PBEsol run on wurtzite-type GaN with scandium on 41.7% of the cation sites, segregated to every second (0001) plane, fully relaxed Ga₂₈Sc₂₀N₄₈ supercell, single-domain (remark: the same calculation in r2SCAN+rVV10 missed its lab check) finished: piezoelectric charge constant d33 = 11.2 pm/V, piezoelectric charge constant d31 = -4.4 pm/V, piezoelectric charge constant d15 = -5.3 pm/V, effective thin-film piezoelectric constant d33,f, clamped in plane, along c = 6.52 pm/V
HSE06 + Boltzmann transport with a constant mean free path run on Nb4CoSi [P4/mcc], r2SCAN structure (remark: the same calculation in r2SCAN missed its lab check) finished: apparent carrier concentration from the magnitude of the mean Hall coefficient at 295 K = 2.41 ×10²² cm⁻³, μ_Hall/ℓ (T = 295 K, MFP ℓ in nm) = 1.49 cm²/(V s)
r2SCAN run on amorphous indium-zinc oxide (1:3 In:Zn), O atom (bonded to 1 In and 3 Zn; 3.27 Å from the defect) at an O vacancy (charge 0; the missing O was bonded to 2 In and 2 Zn; nearest metals Zn at 1.6 Å, In at 2.0 Å, Zn at 2.2 Å, In at 2.6 Å and Zn at 2.7 Å) (remark: such values missed their lab check; a learned potential made the glass; it may ionize in a larger cell; the sign means little, as η is near 1) finished: ¹⁷O C_Q = 2.22 MHz, EFG asymmetry parameter η = 0.98
r2SCAN+rVV10 run on TiO₂ (anatase, 8 f.u. cell, 3 Hf in place of Ti), SG P2, 1 SQS cell, unstressed (remark: not checked against measurements) finished: average distance from Hf to its bonded neighbors = 2.057 angstrom, effective coordination number (ECoN) of Hf = 6, average distance from Ti to its bonded neighbors = 1.955 angstrom, effective coordination number (ECoN) of Ti = 5.9